First-principles data

We ran r2SCAN+DMFT at 600 K with J = 1.2 eV, paramagnetic, with an assumed rate for phonons on perovskite calcium ferrate(IV) [Pnma, No. 62] (j: 1.2, double counting: following, bands: r2scan, kelvin: 600) and found that its paramagnetic-state electrical resistivity at 600 K from dynamical mean-field theory is 539 uOhm cm.